We ran SCAN on Mg3 O7 Zn4 (space group R3m) (R3m order with 14% unlike pairs) (remark: doubtful: it includes the strain energy of another functional's geometry) and found that its energy per atom referenced to the R3m-ordered phase with 29% unlike pairs is 3.133 meV per atom.
When S4 Se3 Zn7 (space group R3m) (R3m order with 43% unlike pairs) is calculated with PET-MAD-S 1.6 (machine-learned potential), the energy per atom referenced to the R3m-ordered phase with 29% unlike pairs is 0.610 meV per atom.